Calculated properties

| Crystal | Symmetry | Method | Remark | Formation energy [eV atom⁻¹] |
|---|---|---|---|---|
| GaB₄N₄Sb | Imm2 | PET-MAD-S 1.6 (machine-learned potential) | doubtful: it relaxed to a cell whose proportions differ from the given one's by over 8% | -0.3 |
| InHf₂N₂ | P2/m | DFT (LDA) | - | -1.5 |
| CuAuSb₂ | Amm2 | DFT (r2SCAN) | - | 0.0 |
| YNaOS | R-3m | DFT (r2SCAN) | - | -2.6 |
| IrCdF₆ | R3̄ | DFT (LDA) | doubtful: it includes the strain energy of another functional's geometry | -1.9 |
| lithium gallate | I4̄2d | r2SCAN+D3(BJ) | - | -2.2 |
| Al₂CuSc | P4/mmm | DFT (LDA) | - | -0.4 |
| Al₂PtRu | P4/mmm | optPBE-vdW | - | -0.9 |